{"formula": "Si₆C₅Ge", "sg": "P4̄m2", "case": "neutral vacant carbon site (site 2 of 3), 48-atom host supercell", "xc": "DFT (PBEsol)", "remark": "doubtful: a label or description may not fit the structure that was computed", "mean radial displacement of the defect's first coordination shell (positive outward) [Å]": -0.258}
{"formula": "lanthanum scandium nickel phosphide LaScNiP₂", "sg": "P6₃mc", "xc": "MACE-MPA-0 (machine-learned potential)", "volume [Å³ per atom]": 19.0}